## thermal ALD of Ru on Ru(0001) from Ru(cymene)(tmm), then NH3, then H2, doses: 10 Pa for 2 s then 100 Pa for 10 s then 100 Pa for 10 s, with 5 s purges, cymene: p-cymene, tmm: trimethylenemethane
a mean-field microkinetic model on optB88-vdW//rev-vdW-DF2 (worse than guessing on published processes) results
remark: this model missed its lab check; the model has no sink for the precursor's carbon, so any that stays limits growth; self-limited growth, with solid C favoured
net Ru atom uptake per ALD cycle at 300 °C: 0.20 atoms/nm²
net Ru atom uptake per ALD cycle at 400 °C: 0.67 atoms/nm²